Computed values

r²SCAN run on Zr8Nb (I4/mmm) finished: density = 6.765 g/cm³, mean distance to the nearest neighbour = 3.034 Å, lattice constant a = 11.21 Å, lattice constant c = 3.215 Å, mean distance from the Nb site to its 8 nearest neighbours = 2.988 Å
r²SCAN run on CdCu7S5Se3 (P3m1) finished: density = 5.164 g/cm³, mean distance to the nearest neighbour = 2.276 Å, lattice constant a = 3.765 Å, lattice constant c = 25.00 Å, mean distance from the Cu site to its 4 nearest neighbours = 2.300 Å
r²SCAN run on Co3Pt5 (Cmmm), AFM stacking of FM (100) layers finished: density = 17.05 g/cm³, mean distance to the nearest neighbour = 2.654 Å
r²SCAN run on NbMo2Ru3 (P-6m2) finished: density = 10.90 g/cm³, mean distance to the nearest neighbour = 2.702 Å, lattice constant a = 2.780 Å, lattice constant c = 13.38 Å, mean distance from the Nb site to its 12 nearest neighbours = 2.810 Å
rev-vdW-DF2 run on ordered TiNBr0.5I0.5 (Pmm2) finished: density = 4.672 g/cm³, mean distance to the nearest neighbour = 2.245 Å, lattice constant a = 3.434 Å, lattice constant b = 3.952 Å, lattice constant c = 8.659 Å, mean distance from the Ti site to its 4 nearest neighbours = 2.012 Å
r²SCAN run on ordered Mg0.125Zn0.875Te (I-42m) finished: density = 5.346 g/cm³, mean distance to the nearest neighbour = 2.659 Å, lattice constant a = 6.158 Å, lattice constant c = 24.62 Å, mean distance from the Zn site to its 4 nearest neighbours = 2.653 Å
r²SCAN run on WMo2Pt2 (I4mm) finished: density = 16.29 g/cm³, mean distance to the nearest neighbour = 2.704 Å, lattice constant a = 3.276 Å, lattice constant c = 14.55 Å, mean distance from the Pt site to its 14 nearest neighbours = 2.904 Å
r²SCAN run on Ni5GaAs (P4/mmm) finished: density = 8.727 g/cm³, mean distance to the nearest neighbour = 2.372 Å, lattice constant a = 3.629 Å, lattice constant c = 6.329 Å, mean distance from the Ga site to its 12 nearest neighbours = 2.521 Å
HSE06+D3 run on C6H6In2F2O4 (P-1) finished: density = 3.017 g/cm³, mean distance to the nearest neighbour = 1.226 Å, lattice constant a = 5.230 Å, lattice constant b = 5.266 Å, lattice constant c = 8.655 Å, mean distance from the In site to its 2 nearest neighbours = 2.067 Å
GGA-PBEsol run on Ba2CoOsO6 (P4/mmm), P4/mmm atomic arrangement with 67% mixed pairs finished: density = 8.208 g/cm³, mean distance to the nearest neighbour = 2.106 Å
r²SCAN run on AuCuIn2 (P-6m2) finished: density = 10.39 g/cm³, mean distance to the nearest neighbour = 2.770 Å, lattice constant a = 3.317 Å, lattice constant c = 8.224 Å, mean distance from the Au site to its 12 nearest neighbours = 3.104 Å
r²SCAN run on Al2STe2 (Imm2) finished: density = 3.827 g/cm³, mean distance to the nearest neighbour = 2.378 Å, lattice constant a = 4.145 Å, lattice constant b = 12.06 Å, lattice constant c = 5.923 Å, mean distance from the Al site to its first shell of neighbours = 2.197 Å
r²SCAN run on MgZr3As (Pm-3m) finished: density = 4.873 g/cm³, mean distance to the nearest neighbour = 2.722 Å, lattice constant a = 5.028 Å, mean distance from the As site to its 6 nearest neighbours = 2.514 Å
r²SCAN run on Pt6Al (R-3) finished: density = 18.63 g/cm³, mean distance to the nearest neighbour = 2.553 Å, lattice constant a = 11.55 Å, lattice constant c = 2.772 Å, mean distance from the Pt site to its 14 nearest neighbours = 2.901 Å
GGA-PBEsol run on NaLi2AcBi2 (P-3m1) finished: density = 7.115 g/cm³, mean distance to the nearest neighbour = 3.007 Å, lattice constant a = 4.845 Å, lattice constant c = 7.827 Å, mean distance from the Bi site to its 10 nearest neighbours = 3.226 Å
GGA-PBEsol run on hafnium (Im-3m) finished: density = 13.97 g/cm³, mean distance to the nearest neighbour = 3.020 Å, lattice constant a = 3.487 Å, mean distance from the Hf site to its 8 nearest neighbours = 3.020 Å; vs measured: density 12.61 g/cm³ (bcc, 2273 K), a = 3.61 Å (β, bcc, above 1995 C)
r²SCAN run on LaRuAuGa2 (P4/nmm) finished: density = 9.553 g/cm³, mean distance to the nearest neighbour = 2.673 Å, lattice constant a = 4.534 Å, lattice constant c = 9.748 Å, mean distance from the Ru site to its 5 nearest neighbours = 2.459 Å
HSE run on rock-salt zinc(II) sulfide (Fm-3m) finished: density = 4.956 g/cm³, mean distance to the nearest neighbour = 2.537 Å, lattice constant a = 5.074 Å, shortest distance from Zn to another atom = 2.537 Å; vs measured: ZnS (phase not stated): density 4.08 g/cm³
HSE06+D3 run on ZrICl (P-1) finished: density = 5.047 g/cm³, mean distance to the nearest neighbour = 2.710 Å, lattice constant a = 6.967 Å, lattice constant b = 7.370 Å, lattice constant c = 7.853 Å
r²SCAN run on Sr2AuAsO6 (C2/m) finished: density = 6.810 g/cm³, mean distance to the nearest neighbour = 1.990 Å, lattice constant a = 10.61 Å, lattice constant b = 5.293 Å, lattice constant c = 5.061 Å, β of the conventional cell = 111.3 °
HSE06+D3 run on antimony selenobromide (P63mc) finished: density = 5.120 g/cm³, mean distance to the nearest neighbour = 2.838 Å, lattice constant a = 4.012 Å, lattice constant c = 13.06 Å, mean distance from the Sb site to its 6 nearest neighbours = 2.876 Å; vs measured: SbSeBr (Pnma): density 5.57 g/cm³ (298 K, X-ray)
GGA-PBEsol run on Sc2Co3Sn2 (R3m) finished: density = 7.489 g/cm³, mean distance to the nearest neighbour = 2.607 Å, lattice constant a = 4.305 Å, lattice constant c = 20.89 Å, mean distance from the Sc site to its first shell of neighbours = 2.767 Å
r²SCAN run on ordered Mg3Si0.5Ge1.5 (Immm) finished: density = 3.338 g/cm³, mean distance to the nearest neighbour = 2.650 Å, lattice constant a = 8.072 Å, lattice constant b = 9.815 Å, lattice constant c = 9.840 Å
r²SCAN run on AuCd5Ga4 (R-3m) finished: density = 8.634 g/cm³, mean distance to the nearest neighbour = 2.962 Å, lattice constant a = 2.962 Å, lattice constant c = 78.83 Å, mean distance from the Cd site to its 12 nearest neighbours = 3.049 Å
GGA-PBEsol run on Au5PbGe (P4/mmm) finished: density = 15.51 g/cm³, mean distance to the nearest neighbour = 2.741 Å, lattice constant a = 4.390 Å, lattice constant c = 7.025 Å, mean distance from the Au site to its first shell of neighbours = 2.877 Å
HSE run on aluminium selenide (I41md) finished: density = 3.465 g/cm³, mean distance to the nearest neighbour = 2.368 Å, lattice constant a = 7.087 Å, lattice constant c = 11.10 Å, mean distance from the Se site to its first shell of neighbours = 2.410 Å; vs measured: Al2Se3 (α): density 3.91 g/cm³
r²SCAN run on cubic double perovskite Sr2CrTaO6, AFM stacking of FM (111) layers finished: density = 6.789 g/cm³, mean distance to the nearest neighbour = 2.137 Å
r²SCAN run on Ag2CdSnSSe3 (Amm2) finished: density = 5.449 g/cm³, mean distance to the nearest neighbour = 2.533 Å, lattice constant a = 8.408 Å, lattice constant b = 8.389 Å, lattice constant c = 12.37 Å
r²SCAN run on ordered Mg0.5Zn0.5Pd (Pm-3m) finished: density = 8.525 g/cm³, mean distance to the nearest neighbour = 2.641 Å, lattice constant a = 6.177 Å
r²SCAN run on CaSc2HfO6 (P-6m2) finished: density = 5.060 g/cm³, mean distance to the nearest neighbour = 2.054 Å, lattice constant a = 3.558 Å, lattice constant c = 12.11 Å, mean distance from the Sc site to its 3 nearest neighbours = 2.112 Å
HSE run on PbHfS3 (Pm-3m) finished: density = 6.681 g/cm³, mean distance to the nearest neighbour = 2.669 Å, lattice constant a = 4.929 Å, mean distance from the S site to its 2 nearest neighbours = 2.465 Å; vs measured: PbHfS3 (orthorhombic, Pnma): density 6.84 g/cm³ (X-ray density)
r²SCAN run on NaLaPb2O6 (P4/mmm) finished: density = 7.449 g/cm³, mean distance to the nearest neighbour = 2.274 Å, lattice constant a = 4.173 Å, lattice constant c = 8.607 Å, mean distance from the Pb site to its 6 nearest neighbours = 2.137 Å